Computed values

- AlMe2Cl adsorbed on β-Si3N4(0001) with 6.0 F and 6.0 NH per nm², 0.67 intact molecules per nm²: r²SCAN+rVV10 E_def(surface) 0.12 eV, deformation energy of the adsorbate 0.14 eV, adsorbate-surface interaction energy E_int at the adsorbed geometry -1.16 eV, adsorption energy contribution from nonlocal vdW correlation -0.32 eV
- gas-phase reaction In(iPrCp) → In + iPrCp: a collision-limit estimate on CCSD(T)//PBE0-D3(BJ) (remark: not checked against measurements; spin-orbit coupling is treated only roughly) upper bound on log10(k∞/s⁻¹) at 200 °C -16.9, upper bound on log10(k∞/s⁻¹) at 300 °C -11.0, upper bound on log10(k∞/s⁻¹) at 400 °C -6.9
- Ca-substituted polar orthorhombic ZrO2 with Ca on 6.25% of cation sites and 3.12% of the O sites vacant to compensate it, 0 GPa, Zr30Ca2O62 quasirandom supercell, single configuration, single domain, 1-axis on the long axis, 3-axis on the polarization vector as defined from cubic fluorite: r2SCAN meta-GGA (remark: not checked against measurements; the polar phase is strongly distorted) stiffness tensor element c44 69 GPa, stiffness tensor element c55 56 GPa, stiffness tensor element c66 80 GPa
- gas-phase DI channel e⁻ + CFBrI → 2e⁻ + CBrI⁺ + F: PBE0-D3(BJ)//ωB97X-D3(BJ) (remark: not checked against measurements) 0 K thermochemical threshold energy 12.70 eV
- Ge, hydrogen interstitial defect, defects of charge +1 at 1×10²⁰ cm⁻³, 300 K, single-mode relaxation time approximation, no scattering by free electrons or holes: HSE06 (partly with r²SCAN force constants) + T-matrix and Boltzmann transport (remark: the same calculation in r2SCAN missed its lab check on dopants that give free carriers; rough, as an atom is too loosely held to be harmonic) cut-off frequency below which phonon modes account for 50% of the lattice heat conduction 1.3 THz, phonon mean-free-path threshold below which 50% of heat conduction occurs 640 nm
- freestanding (111)-oriented film of R3-phase HfO2 (5 cation layers thick), indexed on a 5.1 × 5.1 × 5.1 Å cell, with 2 H2O taken up on each face per 44 Å² cell, faces named by its polarization as cut: LDA on r²SCAN+rVV10 geometries (remark: not checked against measurements) bulk energy of the parent phase with respect to monoclinic P21/c bulk 182.9 meV per cation
- gas-phase dissociation Ru(EtCp)Et(CO) → Ru(EtCp)Et + CO: B2GP-PLYP-D3(BJ)//ωB97X-D3(BJ) (remark: not checked against measurements) ΔE_diss(0 K) 2.45 eV
- the reaction dmap* → CH3N(CH3)CH2C(CH3)O* + H* on Ni/Si-terminated NiSi(111) precovered with 10.4 O per nm², 1.16 nm² cell, dmap: 1-dimethylamino-2-propoxide: harmonic transition-state theory on optB88-vdW//rev-vdW-DF2 (remark: the same calculation in rev-vdW-DF2 missed its lab check on clean surfaces' barriers; the surface itself rearranges; the layer rearranges into a lower form than its reference; the layer has a lower arrangement that the search missed; the search may have missed a lower arrangement of the layer; may include a further rebuilding of the surface; may be too fast, as any rise to the separated fragments isn't counted) log10 of the reverse rate constant in s⁻¹ at 300 °C, per site at unit coverages -2.2
- cubic C (Fd-3m), Tl_C at the ISF on the (111) plane, q = -1: HSE06 on r²SCAN geometries (VASP) (remark: not checked against measurements) segregation energy at the site closest to the fault plane (negative = bound) -1.070 eV
- Si2H6(ads) → SiH3SiH2(ads) + H(ads) on Mo(110) at a Cl precoverage of 5.3 nm⁻², simulation cell of 1.12 nm² in the surface plane: rev-vdW-DF2 (remark: this method missed its lab check on clean surfaces' barriers; the layer rearranges into a higher form than its reference, and a lower one may exist; an adsorbate has partly split; an adsorbed state may be short-lived) reverse activation barrier from the separately adsorbed products 0.00 eV
- hydroxylated monoclinic ZrO2(-111), with 4.5 bridging OH per nm², reaction Ru(tmm)(CO)3 → Ru(tmm)(CO)2* + CO (Ru(tmm)(CO)3 = tricarbonyl(trimethylenemethane)ruthenium) at a full inhibitor layer of butylphosphonic acid (bound by BuPO3H2 + OH* → PC4H10O3* + H2O; 4.5 per nm²), 1.33 nm² cell, gas at 10 Pa: transition-state theory on ωB97M-V//r²SCAN+rVV10 (remark: not checked against measurements; a surface atom is drawn up, over an unknown barrier; from a constrained structure, not a true saddle; the reference layer relaxed to a lower form; with estimated vibrations) log10(k/s⁻¹) from the adsorbed state at 250 °C -68.0
- glassy Ta3N5, one H2O molecule, at the minimum-energy site of one simulation cell, centre 2.25 Å from the closest atom of the guest-free glass, closest contact H···N = 1.71 Å: r²SCAN+rVV10 (remark: not checked against measurements; a learned potential made the glass; for the intact gas, which may also react with the glass) solution energy (relative to the free gas, negative if bound) -0.49 eV, zero-point vibrational energy (ZPVE) correction to the solution energy 0.10 eV
- cubic BN (F-43m), nitrogen-site oxygen, charge +1, atom: B with 3 N at 1.53 Å and 1 O at 1.65 Å, 1.6 Å from the defect: HSE06 ΔSCF on r²SCAN geometries (remark: such values missed their lab check, which had only other elements) ΔE_B(B 1s) relative to the perfect crystal 1.71 eV
- cubic RuAl(100) (Pm-3m), outer planes as cut: Ru/Al/Ru/Al at depths of 0.0/1.5/3.0/4.5 Å: r²SCAN+rVV10//rev-vdW-DF2 (remark: not checked against measurements) work function φ 4.27 eV
- cubic Ta (Im-3m), nickel on a lattice site: RPBE on r²SCAN geometries (remark: not checked against measurements) heat of solution of Ni from bulk nickel -0.01 eV
- dimerized Si(100)-(2×1), θ(H) = 1 ML, one H on every dimer atom, reaction Si-H* + Hf(NEt2)4 → Si-Hf(NEt2)3* + HNEt2 (ligand exchange on a hydrogen-ended surface), 1.18 nm² slab cell: r²SCAN+rVV10 (remark: crowded by its periodic images) ΔZPE‡ (transition state minus adsorbed state) -0.04 eV, ΔE_ZPE of the TS with respect to the separated reactants -0.04 eV